DFT results

When YbVO3 (P-1) is calculated with r2SCAN+U, the Yb 5d PDOS at E_F (states/eV/Yb atom) is 0.019, the Yb 4f PDOS at E_F (states/eV/Yb atom) is 2.60, the V 3d PDOS at E_F (states/eV/V atom) is 0.32 and the O 2p PDOS at E_F (states/eV/O atom) is 0.055.
We ran DFT (r2SCAN) on PdCr2S4 (Fd-3m) and found that its bare intraband plasma frequency ħω_p is 2.83 eV, its lowest plasmon energy ħω_pl is 21.07 eV, its fraction of incident sunlight absorbed by an opaque specimen is 61 %, its visible transmittance T_vis at a film thickness of 10 nm is 45 % and its average interband contribution to Im(ε) in the 800–2500 nm range is 11.
When WPt6Ga (P4/mmm) is calculated with DFT (r2SCAN), the V_zz at the Ga nucleus is 0.84 ×10²¹ V/m², the Ga-site field-gradient asymmetry parameter is 0.00, the magnitude of the Ga quadrupole coupling constant is 3.47 MHz and the highest Ga NQR frequency is 1.74 MHz.
We ran r2SCAN+U on BiNiO3 (P-1) and found that its modulus of rigidity is 66.5 GPa, its Young's modulus is 170 GPa, its Poisson's ratio σ is 0.28, its density ρ is 8.86 g cm⁻³, its hydrostatic bulk modulus is 120 GPa and its universal elastic anisotropy (A_U) is 0.43.